Calculations on an O atom (neighbours Zn at 1.98 Å (which has 4 O), In at 2.19 Å (6 O), In at 2.23 Å (5 O), In at 2.24 Å (6 O); 2.63 Å from the defect) at an O vacancy holding one H (charge +1; as H on metal; the missing O was bonded to 2 In and 2 Zn; nearest metals Zn at 1.9 Å, In at 2.0 Å, In at 2.4 Å, Zn at 2.5 Å and Zn at 3.8 Å) in non-crystalline InGaZnO$_{4}$ with HSE06 ΔSCF on r2SCAN geometries (remark: not checked against measurements; a learned potential made the glass; without the cell's charged background, about 0.2 eV higher per unit of positive charge) yield an O 1s core-level shift (CLS) from the mean O binding energy in the pristine film of -0.14 eV. Calculations on a metal with a share of the trapped electrons at an O vacancy holding one H (charge -1; with two electrons trapped on metals) in amorphous In-Ga-O with In:Ga = 1:5 with HSE06 ΔSCF on r2SCAN geometries (remark: not checked against measurements; a learned potential made the glass; some sites include a lasting rearrangement of the glass; most sites are probably less stable than at charge +1) yield a 1σ spread of the Ga 2p core-level binding-energy shift over 7 sites where that atom is Ga of 0.17 eV. With TASK on r2SCAN geometries, we obtain for ZnO (P63mc) with Sb on 2.08% of the Zn sites (8.8×10²⁰ cm⁻³) (periodic array of neutral dopants, at the undoped r2SCAN lattice, site symmetry 3m, no spin-orbit coupling) (remark: not checked against measurements; another form is close in energy, and other methods may prefer it) a rigid-band E$_{F}$ − E$_{CBM}$ of the pure host at equal electron concentration of 0.979 eV and a DOS(E$_{F}$) of the pristine host under equivalent rigid-band electron doping of 1.7e+21 per eV per cm³. Calculations on an In atom (with a share of the trapped electrons; neighbours O at 2.11, 2.26 and 2.28 Å; nearest metal In at 3.06 Å; 1.67 Å from the defect) at an O vacancy (charge 0; the missing O was bonded to 4 In; nearest metals In at 1.7 Å, In at 2.2 Å, In at 2.3 Å, In at 2.6 Å and Zn at 3.1 Å) in amorphous In-Zn-O with In:Zn = 1:1 with r²SCAN (remark: such values missed their lab check, which had only other elements; a learned potential made the glass; includes a lasting rearrangement of the glass) yield a QCC C_Q for In-115 of 268 MHz and a quadrupolar asymmetry of 0.46. With optB88-vdW//rev-vdW-DF2, we obtain for atomic Cl adlayer on W(110) (1.14 nm² cell) (remark: at best metastable in rev-vdW-DF2; lies above a mixture of thinner and denser layers in rev-vdW-DF2) an E$_{form}$ per adsorbate (mean, 13.2 nm⁻², Cl$_{2}$(g) reference) of -1.81 eV. With DFT-LDA, we obtain for Ce-doped antipolar orthorhombic Pbca ZrO$_{2}$ with 6.25% of the cation sites occupied by Ce (clamped to the polar phase's (001) plane at -2% biaxial strain, in its own lowest orientation, one quasi-random Zr30Ce2O64 cell) (remark: not checked against measurements) an energy relative to the polar orthorhombic Pca2_1 film of -39.1 meV per formula unit. With r²SCAN, we obtain for a freestanding (100) thin film (t = 0.8 nm) of CuAl$_{2}$ (space group I4/mcm, #140) (8 atomic layers, both faces Al-terminated and cut 1.09 Å above the next Al layer) (remark: this method missed its lab check on elements' work functions) a Φ of 4.38 eV. With r2SCAN with HSE06 band edges, we obtain for Zn on Ta's site in B-Ta2O5 (space group C2/c) a lower end of the stable charge-state range of -3 e. With rev-vdW-DF2, we obtain for the reaction cymene* → cyclo[C(C(CH3)2)CHCHC(CH3)CHCH]* + H* on Ru(10-11) (cymene: p-cymene) a length of the breaking C-H bond in the transition state of 1.43 Å, a magnitude of the TS imaginary frequency with the slab atoms held fixed of 627 cm⁻¹, a q$_{ads}$(TS), net Bader charge of -0.53 e and a ZPE correction to E$_{a}$,fwd of -0.12 eV. With HSE, we obtain for polar orthorhombic (space group No. 29) Hf$_{0.5}$Zr$_{0.5}$O$_{2}$ co-substituted with Gd (3.12% of cation sites) and Sc (3.12% of cation sites) plus compensating O-site vacancies (1.56% of O sites) (stress-free, one quasi-random Hf15Zr15GdScO63 cell) (remark: not checked against measurements) a ⟨ε$_{∞}$⟩ of 4.51. Calculations on gaseous NHtBu⁺ (singlet, rearranged, cation of: tert-butylaminyl radical) with ωB97X-D3(BJ) yield a ZPVE of 3.780 eV. Calculations on the reaction O-H* + Ru(EtCp)2 → O-Ru(EtCp)* + EtCpH (Ru(EtCp)2 = bis(ethylcyclopentadienyl)ruthenium) at a full inhibitor layer of (3-aminopropyl)triethoxysilane (bound by APTES + H* → SiC7H18NO2* + C2H6O; 1.4 per nm²), less one molecule per cell, on amorphous SiO$_{2}$ with 4.1 OH per 100 Å² of surface (1.45 nm² cell) with r2SCAN+rVV10 (remark: not checked against measurements; one patch of a glass that a learned potential made; the slab has a lower form) yield an apparent activation energy relative to the separated reactants of 1.22 eV, an E$_{TS}$ − E$_{IS}$, with the adsorbed state as initial state (IS) of 2.43 eV, a ΔE$_{rxn}$ (separated reactants → adsorbed products) of 0.27 eV and an overall energy change of reaction from isolated reactants to isolated products of 1.92 eV. With r²SCAN, we obtain for an O atom (bonded to 3 Ga at 1.86 to 1.92 Å) in amorphous indium gallium zinc oxide with an atomic ratio of In:Ga:Zn = 1:4:1 (defect-free, quenched sample 2) (remark: such values missed their lab check; a learned potential made the glass) a ¹⁷O C_Q of 5.58 MHz and a quadrupolar asymmetry of 0.32. With rev-vdW-DF2, we obtain for a layer of adsorbed CH$_{3}$O on Si-terminated ZrSi$_{2}$(021) (lattice parameters c < a < b) (0.92 nm² cell) (remark: the surface itself rearranges; at best metastable in rev-vdW-DF2; may be far too high, as forms that rebuild the surface were set aside) a work function at a coverage of 12.0 per nm² of 2.47 eV, a Bader net charge per adsorbed species (mean) at 12.0/nm² of -0.83 e, a work function at a coverage of 13.1 per nm² of 2.13 eV and a Bader net charge per adsorbed species (mean) at 13.1/nm² of -0.83 e. Calculations on a free-standing 0.45 nm thick (112) film of NbAs (space group I41md) (4 atomic layers, unlike faces with the top one Nb-terminated, 300 K, current along [11-1]) with PBEsol on rescaled r2SCAN geometries (remark: not checked against measurements; gapped, so only thermal carriers conduct and the value is very unsure) yield a ballistic conductance per unit width of 0.201 G₀/nm, a conductance per unit cross-section in the ballistic limit of 0.0347 ×10¹⁵ S/m², a Sharvin conductance per unit area relative to the bulk value of 1.07 and a conductivity relative to bulk at the same constant relaxation time of 0.642. With HSE, we obtain for diffusion of the O vacancy along the (-101) twin boundary in monoclinic HfO2 (charge +2) (remark: not checked against measurements; no finite-size charge correction) an E$_{m}$ along [010] of 1.67 eV, an E$_{m}$ along [$\bar{1}$0$\bar{1}$] of 1.28 eV and a lowest activation energy for migration along the boundary minus that in the bulk of 0.44 eV. With HSE06-D3(BJ)//r2SCAN+rVV10, we obtain for the reaction N-H* + Ru(tmm)(CO)3 → N-Ru(CO)3(tmm·H)* (Ru(tmm)(CO)3 = tricarbonyl(trimethylenemethane)ruthenium) at a full inhibitor layer of benzoic acid (bound by PhCOOH + NH2* → C7H5O2* + NH3; 4.3 per nm²), less one molecule per cell, on a-Si$_{3}$N$_{4}$ with an areal density of 4.3 per nm² for NH$_{2}$ and 4.3 per nm² for NH (1.16 nm² cell) (remark: not checked against measurements; from a constrained structure, not a true saddle; its edge-sharing tetrahedra may be unusually reactive; one patch of a glass that a learned potential made; the slab has a lower form; the true top may be higher) an apparent activation energy relative to the separated reactants of 2.43 eV, an E$_{TS}$ − E$_{IS}$, with the adsorbed state as initial state (IS) of 3.04 eV and a ΔE$_{TS}$, inhibited minus uninhibited surface, each at its best site of 2.08 eV. With HSE06 ΔSCF on r2SCAN geometries, we obtain for the vacancy–Zn complex (Va$_{\mathrm{N}}$–Zn$_{\mathrm{Al}}$) in AlN (charge 0, atom: Zn with 3 N at 2.02 Å, part of the defect) (remark: such values missed their lab check, which had only other elements) a Zn 2p core-level shift with respect to Zn_Al in the -1 charge state of 1.02 eV. With a mean-field microkinetic model on rev-vdW-DF2 (worse than guessing on published processes), we obtain for thermal ALD of NbSi$_{2}$ on Si-terminated NbSi$_{2}$(10$\bar{1}$2) using Nb(CH$_{3}$)$_{3}$Cl$_{2}$ and then SiH$_{3}$N(CH$_{3}$)$_{2}$ (doses: 10 Pa for 2 s then 100 Pa for 10 s, with 5 s purges) (remark: this model missed its lab check; the model has no sink for the precursor's carbon, so any that stays limits growth; some by-products' volatility is assumed; saturation is unsure, as dense layers rebuild the surface; no growth of NbSi2, with solid C favoured; that may be false, as this functional puts deposition too far uphill) a net areal density of Nb atoms added per cycle at 200 °C of 0.00 atoms/nm², a net areal density of Si atoms added per cycle at 200 °C of 0.00 atoms/nm², a net areal density of Nb atoms added per cycle at 300 °C of 0.00 atoms/nm² and a net areal density of Si atoms added per cycle at 300 °C of 0.00 atoms/nm². With rev-vdW-DF2, we obtain for the elementary step SiHCl$_{2}$* + * → SiCl$_{2}$* + H* on Cu(111) (remark: this method missed its lab check) an activation energy from the adsorbed reactant of 0.23 eV. Calculations on the reaction Mo((CH3)3CN)2(N(CH3)2)2* → Mo(CH3C(CH2)(CH3)N)((CH3)3CN)(N(CH3)2)2* + H* on Mo(110) precovered with 14.3 Zn per nm² (1.75 nm² cell) with rev-vdW-DF2 (remark: this method missed its lab check on clean surfaces' barriers) yield an activation energy from the adsorbed reactant of 1.84 eV and an E$_{TS}$ − E(gas-phase reactant) of 0.66 eV. Calculations on the unimolecular decomposition Mo(C$_{4}$H$_{6}$)(CO)$_{3}$⁻ → CO + Mo(C$_{4}$H$_{6}$)(CO)$_{2}$⁻ in vacuum (ligand: butadiene) with ωB97M-V//ωB97X-D3(BJ) (remark: not checked against measurements) yield an E$_{diss}$ at 0 K of 2.00 eV. Calculations on the Zn–C complex (Zn$_{\mathrm{Si}}$–C$_{\mathrm{Si}}$) in Si (charge 0, C3v symmetry) with PBEsol at r2SCAN's lattice (remark: another spin is lower in r2SCAN) yield a C–Si separation averaged over 3 neighbours of the defect's carbon atom (64-site supercell, single-k-point sampling) of 1.947 Å. Calculations on the reaction 1/2 O2(g) → O(surface) on 4H-SiC(0001), with one H on each top Si atom, after adsorbing 6.1 O per nm² (0.98 nm² cell) with RPBE//r2SCAN+rVV10 (remark: r2SCAN+rVV10 missed its lab check on metals; a rebuilt layer, which a real surface needn't reach; on the hexagonally stacked one of this polytype's two terraces; this coverage is unstable against its neighbours, or a lower structure was missed) yield a coverage-averaged reaction energy, 0 → this coverage of -3.29 eV and an average reaction energy from 2.0 per nm² to this coverage of -3.43 eV. With HSE, we obtain for an oxygen–hafnium divacancy (Va$_{\mathrm{O}}$–Va$_{\mathrm{Hf}}$) in HfSiO$_{4}$ (space group I4$_{1}$/amd, #141) (in its lowest form at each charge) (remark: not checked against measurements) a (0/2-) CTL above the VBM of 1.73 eV, a pressure dependence of the (0/-2) level above E$_{V}$, d(E$_{T}$ − E$_{V}$)/dP of 11 meV/GPa and a pressure coefficient of the depth of the (0/-2) charge transition level below the conduction band edge of 13 meV/GPa. Calculations on a Ta interstitial (Ta$_{\mathrm{i}}$) in GaN with r2SCAN with HSE06 band edges (remark: a lower state may be missing; an unsure finite-size correction; the guest may have taken a host atom's site; such peaks were too low in GaN) yield a vertical emission energy for radiative hole capture by the +2 state of 1.73 eV. Calculations on a P substitutional on Sb (P$_{\mathrm{Sb}}$) in GaSb (neutral) with r²SCAN yield a direction-independent on-site spring constant k of phosphorus of 9.5 eV/Å². With RPBE + a Boltzmann size-effect model, we obtain for Au (space group Fm-3m) (averaged over orientations, single crystal with fully diffuse surfaces) (remark: not checked against measurements) a line resistivity at 295 K (5 nm CD, aspect ratio 1) of 20.4 uOhm cm, a line resistivity at 295 K (10 nm CD, aspect ratio 1) of 11.9 uOhm cm, a line resistivity at 295 K (20 nm CD, aspect ratio 1) of 7.53 uOhm cm and a line resistivity at 295 K (50 nm CD, aspect ratio 1) of 4.89 uOhm cm. With r2SCAN+rVV10, we obtain for the removal of one surface atom as RuF5(g) on F adsorbed on clean RuAl(110), coverage 16.0 nm⁻² (1.00 nm² cell) (remark: not checked against measurements; a rebuilt layer, which a real surface needn't reach; an upper bound; r2SCAN+rVV10's magnetism here may be an artefact) an E$_{removal}$ (easiest site found, any ligands from the surface) of 12.09 eV. With rev-vdW-DF2 with HSE06 band edges, we obtain for a Br substitutional on O (Br$_{\mathrm{O}}$) in bixbyite In$_{2}$O$_{3}$ (space group Ia$\bar{3}$, #206) (with the pure elements as reservoirs) (remark: not converged with the cell's size; not checked against measurements) a defect formation energy E^f for a mid-gap Fermi level of 3.00 eV and a ground-state defect charge for E$_{F}$ − E$_{V}$ = E$_{g}$/2 of 1 e. With DD-RSH-CAM, we obtain for B on As's site in zinc-blende AlAs (space group F-43m) a nearest-neighbour B–Al distance, charge state 0 of 2.13 Å, a B off-site displacement, q = 0 of 0.16 Å, a nearest-neighbour B–Al distance, charge state -2 of 2.08 Å and a B off-site displacement, q = -2 of 0.03 Å. Calculations on TaSi$_{2}$ (space group P6$_{2}$22, #180) (stoichiometric crystal) with r2SCAN + transition-state theory with r2SCAN vibrations (remark: this method missed its lab check on diffusion in compounds; a lower path may exist) yield an activation energy for net-transport (non-tracer) diffusion of whole formula units in the basal plane at 300 °C of 6.44 eV, a common logarithm of the basal-plane net-transport diffusivity (not the tracer value) of whole formula units in cm²/s at 100 °C of -86.6, a common logarithm of the basal-plane net-transport diffusivity (not the tracer value) of whole formula units in cm²/s at 300 °C of -56.3, a common logarithm of the basal-plane net-transport diffusivity (not the tracer value) of whole formula units in cm²/s at 400 °C of -47.9, a frequency factor for net diffusion of entire formula units perpendicular to the c axis (not tracer diffusion) of 2 cm²/s and an activation volume of the effective mass-transport diffusion coefficient of complete formula units, non-tracer, ⊥ c of 1.23 atomic volumes.